First-principles data

Crystal & System & Functional & Remark & E_vac − E_VBM [eV] \\
\hline
ordered TlGaSe0.5S0.5Te & freestanding sheet & PBEsol & doubtful & 5.09 \\
In3TeSeS & sheet & LDA & - & 5.94 \\
MoS2 & sheet, +2.4% biaxial strain in its plane & r2SCAN & - & 5.95 \\
BiSbI6 & sheet, -2% uniaxial strain along a shortest lattice vector & LDA & - & 6.13 \\
SeSn & freestanding sheet & WC & doubtful & 6.22 \\
Sb2SeTe2 & sheet & PBE & - & 5.02 \\
ordered Hf0.5Zr0.5S2 & freestanding sheet, under an in-plane biaxial strain of +1% & LDA & - & 6.55 \\
MgSnS2 & sheet, +1% uniaxial strain along a shortest lattice vector & r2SCAN & doubtful & 6.32 \\